According to HSE06 on r²SCAN+rVV10 geometries, polar orthorhombic (Pca21) Hf0.5Zr0.5O2 with N on 1.56% of the anion sites and F on 1.56% of the anion sites (stress-free, one quasi-random Hf16Zr16O62NF cell, uniform polarization reversal with the polar and spacer layers swapping roles) (remark: another path to the same state is lower) has a computed VBM–CBM gap (at the transition state) of 5.5 eV.
According to RPBE at r²SCAN's lattice, the B–O complex (BSi–OC) in 4H-SiC (space group P6_3mc) (4H host, defect with charge 0 and Cs point-group symmetry) has a ⟨d(B–C)⟩ over 3 C neighbors of the defect B of 1.643 Å and a ⟨d(O–Si)⟩ over 3 Si neighbors of the defect O of 1.857 Å.
At the PBEsol on HSE06 geometries level, the Fe–P complex (FeGa–PN) in wurtzite GaN (space group P6_3mc) (charge +1, spin 2, about C3v symmetry, nucleus: Ga with 4 N at 1.92 to 1.98 Å, 2.91 Å from the atom with the most spin, mean of 3 alike) (remark: may be spin-contaminated) shows a ⁶⁹Ga quadrupole coupling constant of 15.1 MHz and a net spin within the atom's Voronoi cell of 0.007 electrons.
According to BEEF-vdW on rev-vdW-DF2 geometries, an ordered monolayer of the carboxylic acid C13H26O2 (R-COOH → RCOO* + ½ H2, R = dodecyl) on adsorbate-free Cu(110) surface (1-molecule cell, 3.72 molecules/nm²) (remark: not checked against measurements) has a surface work function prior to functionalisation of 4.66 eV.
At the HSE06 level, an O vacancy with added S near the interface of amorphous La2O3 on amorphous SiO2 (0.5 Å into the amorphous La2O3 from interface 1) (remark: one site in one model; a nearby site is lower; a lower state of another sort isn't counted; a lower structure may be missing; includes a wider rearrangement of the stack; not checked against measurements) shows an Eb(S) at constant q = +2 (vs. free S atom, Eb > 0 means bound) of 5.17 eV and a binding energy of S relative to a free S atom (positive if bound), Fermi level at the VBM of amorphous La2O3 of 5.17 eV.
At the rev-vdW-DF2//r²SCAN+rVV10 level, the ligand transfer F* + SnCl4 → Cl* + SnFCl3, which hands Cl to a top In atom (originally bonded to 6 F) on InF3(01-12) (1.17 nm² cell) (remark: not checked against measurements) shows an adsorption energy before reaction (negative if bound) of -1.20 eV, an energy of the separated products relative to the separated reactants of -0.02 eV, an energy of the adsorbed products relative to the separated reactants, before desorption of -0.37 eV and a desorption energy of the volatile product of 0.36 eV.
At the binary-encounter-Bethe (BEB) theory on G0W0 levels//ωB97X-D3(BJ) level, gaseous MoMe(CO) (name: carbonyl(methyl)molybdenum) (remark: not checked against measurements) shows a total cross section for ionization by electron impact at 50 eV of 12.7 Å², a total cross section for ionization by electron impact at 70 eV of 13.2 Å², a total cross section for ionization by electron impact at 100 eV of 12.7 Å², a total cross section for ionization by electron impact at 200 eV of 10.1 Å², a total cross section for ionization by electron impact at 500 eV of 5.93 Å² and a total cross section for ionization by electron impact at 1000 eV of 3.60 Å².
According to HSE06 on r²SCAN geometries, the O atom (of those within 4 Å) whose 1s level changes most at an O vacancy (charge +2) in InGaZnO4 (amorphous, low density, 5.24 g/cm³) (remark: such values missed their lab check; a learned potential made the glass; some sites aren't minima in HSE06; most sites include a lasting rearrangement of the glass) has an average absolute ¹⁷O quadrupole coupling constant C_Q for the 4 sites where O is bonded to 2 In and 1 Zn of 4.90 MHz.
According to rev-vdW-DF2, the reaction Rh(acac)(CO)2* → Rh(CH3C(O)CHC(CH2)O)(CO)2* + H* on Rh(211) precovered with 11.2 H per nm² (1.78 nm² cell, acac: acetylacetonate) (remark: the barrier may be too high, as the path starts above the reactants' lowest state) has a stretched C-H bond length in the TS geometry (bond breaking) of 1.47 Å, a rigid-slab imaginary frequency at the first-order saddle point, given as a positive number of 874 cm⁻¹, a net QTAIM charge on the adsorbate in the transition state of -0.55 e and a ΔE_ZPE‡ for the forward reaction of -0.16 eV.
According to LC-ωPBE-D3(BJ)/SMD//B3LYP-D4, the attack of two HF on the Si–N bond of Si(OSiH3)(NH2)2–NHSiH3 (SiON cluster model) in water (3 extra explicit H2O, [preassociated etchant] = 1 M, associative mechanism) (remark: this method missed its lab check) has a ΔG of the reactant complex vs. separated reactants (25 °C) of -4.1 kJ/mol, a Gibbs free energy of the first transition state (Si-F bond formation) relative to the separated reactants at 25 °C of 4.7 kJ/mol, a G_rel of the 1st intermediate (adduct, T = 25 °C, referenced to separated reactants) of -41.6 kJ/mol, a free energy at 25 °C of the second activated complex (2 hydrogen transfers) relative to the sum of the individual reactant free energies of -41.0 kJ/mol, a relative free energy at 25 °C of the adduct formed as the second intermediate, with the sum of the isolated reactants set to zero of -62.3 kJ/mol and a relative Gibbs energy of the third transition state (Si-O bond formation, 25 °C, separated reactants = 0) of -40.7 kJ/mol.
At the rev-vdW-DF2 level, HCO on CO-precovered Mo(110) (7.1 CO/nm²) (surface cell area 1.12 nm²) (remark: this method missed its lab check on clean surfaces; the layer rearranges into a higher form than its reference, and a lower one may exist) shows a ΔE_form with CH4, H2O and H2 gases as the energy reference of 0.70 eV and a change in adsorbate binding energy from the clean surface (positive = weakened, negative = strengthened) of 0.51 eV.
At the r2SCAN level, tetragonal Al3V(101) surface (space group I4/mmm) (Strukturbericht D0_22, 17.0 Å slab, 1×1 in-plane cell, relaxed, cleavage plane in a 0.85 Å interlayer gap, outermost layer Al on both faces, at one face, Al at 2.46 Å below the outermost atom) (remark: r2SCAN probably overstates the clean faces' magnetism) shows an atomic displacement along the outward surface normal from the bulk-truncated position of 0.01 Å, an in-plane shift Δr∥ from the bulk lattice site of 0.01 Å, a QTAIM atomic charge of 0.00 e, a closest Al–Al separation of 2.651 Å and an atomic moment μat of 0.00 Bohr magnetons.
According to PBEsol on r²SCAN geometries, a single interstitial Y atom in a-Ru50Ti50 (optimized from starting points in the largest free-volume pockets, avg. over sites) (remark: the same calculation in r2SCAN missed its lab check; a learned potential made the glass; the glass settled further at some sites; single hops understate the barrier to diffusion) has an activation energy of the lowest-barrier elementary jump of 1.67 eV.
According to HSE06, the C–Nb complex (CO–NbZr) in monoclinic ZrO2 (charge -2, spin 1/2, on the O site with 4 Zr at a mean 2.21 Å, about C1 symmetry, nucleus: C with 1 Nb at 2.02 Å and 3 Zr at 2.15 to 2.21 Å, part of the defect, 2.02 Å from the atom with the most spin) has an isotropic HFCC for ¹³C of -14.1 MHz, a ¹³C anisotropic hyperfine parameter b (A∥ = a + 2b) of 2.67 MHz, a net spin within the atom's Voronoi cell of -0.001 electrons, a l = 0 projected spin population in the atom's PAW sphere of -0.002 electrons and an atomic p spin population ρp (PAW sphere) of -0.013 electrons.
According to r2SCAN, the B–O complex (BSi–ON) in sinoite (Si2N2O) (charge 0, C1 symmetry, atom: the defect's O, with 2 Si as neighbours) has an angle between two O–Si bonds at the central oxygen atom of 126 °.
According to PBEsol, interstitial Au in wurtzite ZnO (space group P63mc) (in the lowest form on its migration path) (remark: a rival form or path lies close; not checked against measurements) has a trace of the relaxation volume tensor for q = +1, EF at the VBM of 22.0 Å^3 and a ΔV_rel (q = +1, EF = EC) of 23.6 Å^3.
At the r2SCAN level, interstitial Ni (Ni_i) diffusion in cubic W (space group Pm-3n) shows a Bader charge on Ni in the most stable configuration of -0.90 e, a Ni magnetic moment in the lowest-energy configuration of 0 Bohr magnetons, a defect-induced volume change upon relaxation, lowest-energy state of 14.9 Å^3 and a nearest nickel-tungsten separation in the lowest-energy state of 2.20 Å.
At the r²SCAN+rVV10 level, a Ru atom (bonded to 4 O, and to As of the surface) of intact adsorbed RuO4 on clean GaAs(110) slab (areal coverage of 0.74 per square nanometer) (remark: partly dissociated, with a bond stretched by over 18%; a bond of the surface opens) shows a min. Ru-O bond distance of 1.65 Å, a longest Ru–O bond of 2.01 Å, an interatomic distance of the Ru-As bond (adsorbate to substrate) of 2.60 Å and a height z (z = 0 at the top heavy atom of the adsorbate-free surface) of 1.2 Å.
According to transition-state theory on r²SCAN+rVV10, the reaction O-SiH2(NHtBu)* + H2O → O-SiH2(OH)* + tBuNH2 (co-reactant's ligand exchange; following O-H* + SiH2(NHtBu)2 → O-SiH2(NHtBu)* + tBuNH2; the grafted Si is bonded to one O of the surface) on hydroxylated α-Al2O3(0001) with 15.3 bridging OH per nm² (1.37 nm² supercell) (remark: this method missed its lab check on barriers) has a base-10 logarithm of the forward reaction rate (s⁻¹ per vacant site) for the gaseous reactant at 1 Torr and 100 °C of -4.0, a base-10 logarithm of the forward reaction rate (s⁻¹ per vacant site) for the gaseous reactant at 1 Torr and 200 °C of -2.9, a base-10 logarithm of the forward reaction rate (s⁻¹ per vacant site) for the gaseous reactant at 1 Torr and 300 °C of -2.1, a base-10 logarithm of the forward reaction rate (s⁻¹ per vacant site) for the gaseous reactant at 1 Torr and 400 °C of -1.6, a lg(k/s⁻¹) for passage over the barrier from the adsorbed state at 100 °C of -1.9 and a lg(k/s⁻¹) for passage over the barrier from the adsorbed state at 200 °C of 0.9.
At the rev-vdW-DF2 level, the band of the bend of SiH bonded to three Ru (mixed with the antisymmetric stretch of H bonded to Ru and Si; symmetric stretch of H bonded to Ru and Si; the highest in wavenumber of 3 such; one mode per cell) at the reacting site before the step Cl* + SiH3* → SiH3Cl (earlier: SiH3Cl dissociates at its bond to Cl) on bare ruthenium (0001) substrate (cell area 1.0 nm²) (remark: such values missed their lab check in r2SCAN+rVV10) shows a harm. freq. of 682 cm⁻¹.
According to r²SCAN+rVV10, magnesium cluster (n = 5) on a bare TiN(100) substrate (most stable configuration found, no reaction with the surface) (remark: this method missed its lab check; a larger cell may hold a lower, longer shape; the flat form may be barely stable, or a saddle) has an energy gain per atom on clustering of isolated adatoms (positive if clustering is favourable) of 0.63 eV, a dissociation energy for loss of one atom as an isolated adatom of 0.64 eV, an excess energy per atom relative to the bulk metal of 0.36 eV, a mean adsorption energy per atom relative to free atoms (positive = exothermic) of 1.46 eV and an E_3 + E_2 − EN (adsorbed clusters, N the total number of atoms) of 1.17 eV.
At the PBE0-D3(BJ)//ωB97X-D3(BJ) level, the reactant complex of the gas-phase oxidative addition Mo(CH2CHCH2)Cp(CO) + CH4 → MoH(CH2CHCH2)(CH3)Cp(CO) (S = 0) (remark: not checked against measurements) shows an enthalpy at 298 K with respect to the infinitely separated reactants of -27.6 kJ/mol.
According to HSE06, F interstitial in amorphous In-Ga-Zn-O (In:Ga:Zn = 3:1:1) (mean over 5 sites with 2 In around the defect's anion, Fermi level at the conduction band minimum, against ½F2) (remark: a learned potential made the glass; not checked against measurements) has a formation energy in charge state -1 of -2.93 eV.
At the r²SCAN+rVV10 on r²SCAN geometries level, a single interstitial Ba atom in a-Si2N2O (Fermi level in the centre of the gap) (remark: not checked against measurements; a learned potential made the glass; no lower charge was tried; the guest binds to a flaw of the glass in some cells) shows a q of the most stable charge state of 0.00 e.
At the r²SCAN+rVV10 level, the band of the symmetric Hf-Cl stretch of Cl bonded to Hf (one mode per cell) at the reacting site after the step O-H* + HfCl4 → O-HfCl3* + HCl on Si0.5Ge0.5(100), with OH on each dimer's Si and H on its Ge, on alternate sides of the row (1.2 nm² cell) (remark: one random arrangement of the alloy; the product may have lower forms) shows an average bond length for the stretching mode of 2.329 Å and an interatomic force constant along the bond axis, from the Cartesian Hessian of 14.5 eV/Å².
According to HISS, a H interstitial defect (H_i) in rocksalt MgO (net magnetization 1 μB (q = 0), 0 μB (q = -1)) (remark: one charge is never the lowest (negative U)) has a total mass-weighted distortion ΔQ (0/-1) of 1.88 amu^½ Å and a largest shift in atomic position between the relaxed 0 and -1 charge states of 0.17 Å.
According to PBEsol ΔSCF on HSE06 geometries, a C atom (bonded to 1 H at 1.10 Å and 3 Si at 1.86 to 1.87 Å; bonded to the added H; 1.1 Å into the 4H-SiC from the interface) at interstitial H (charge 0; spin moment 1 μB; 0.1 Å into the 4H-SiC from the interface) in a stack of SiO2/4H-SiC(1-100) interface (remark: atoms' shifts narrowly missed their lab check; one small model of the interface; the mean of any spin-split line) has a C 1s CLS vs. the same atom with the defect absent of -0.15 eV.
At the DD-PBE0 on HSE06 geometries level, Ag replacing Sn (AgSn) in rutile SnO2 (space group P4_2/mnm) (charge -1, spin 1, about D2h symmetry, nucleus: Sn with 6 O at 2.02 to 2.08 Å, 3.71 Å from the atom with the most spin, mean of 4 alike) (remark: the isotropic part lacks core polarization) shows an isotropic ¹¹⁹Sn hyperfine coupling constant A_iso of 18.3 MHz and a ¹¹⁹Sn dipolar hyperfine coupling T (A∥ = a_iso + 2T) of -2.31 MHz.
According to HSE06, V_O near the interfaces of a HfO2/SiO2 bilayer on Si(001) (0.1 Å into the amorphous HfO2 from interface 3, the second SiO2/HfO2 interface, bonded to 2 hafnium and 1 silicon atoms) (remark: one site in one model; a metastable level; a lower structure may be missing; this method missed its lab check) has a +2/+1 CTL with respect to the VBM of Si of 1.11 eV, an energy from the +2/+1 defect level up to the conduction band minimum of silicon of 0.01 eV, a thermodynamic charge-state transition energy (+2/+1) measured from the valence band top of amorphous HfO2 of 4.33 eV, an Ec − E(+2/+1), amorphous HfO2 of 1.23 eV, a thermodynamic charge-state transition energy (+2/+1) measured from the valence band top of amorphous SiO2 of 4.97 eV and an Ec − E(+2/+1), amorphous SiO2 of 2.50 eV.
According to r2SCAN, an O atom (of a hydroxyl; neighbours Zn at 2.07 Å (which has 4 O), In at 2.13 Å (6 O), In at 2.19 Å (5 O); H at 0.998 Å; 1.0 Å from the defect) at interstitial H (charge +1; as a hydroxyl; nearest metals Zn at 2.4 Å, Zn at 2.4 Å, In at 2.5 Å, In at 2.6 Å and Ga at 2.7 Å) in a-InGaZnO (In:Ga:Zn = 2:1:2) (remark: such values missed their lab check; a learned potential made the glass) has a ¹⁷O quadrupole coupling constant (C_Q) of -3.79 MHz and a quadrupolar asymmetry of 0.77.
At the r2SCAN level, V at the coincidence interface of Mo(110) with O-terminated α-quartz SiO2(0001) (substituting on the most compressed Mo site, one solute atom per 1.19 nm², matched at 17:6 surface cells, rotated by 4.7°, SiO2 strained by -0.9% and -4.3%) (remark: not checked against measurements; an idealized interface, with no sites tried inside the SiO2; the partner has distorted) shows a ΔE_seg (bulk Mo substitutional reference, negative = exothermic segregation) of -0.20 eV.
At the r²SCAN on HSE06 geometries level, the Ti–F complex (Ti_Hf–F_i) in monoclinic HfO2 (charge -2, spin 1/2, about C1 symmetry, nucleus: Hf with 7 O at 2.02 to 2.27 Å, 3.34 Å from the atom with the most spin) (remark: hardly checked against measurements for such a metal; the isotropic part lacks core polarization) shows a ¹⁷⁷Hf Fermi contact hyperfine interaction of 3.50 MHz and a ¹⁷⁷Hf anisotropic hyperfine parameter b (A∥ = a + 2b) of -0.15 MHz.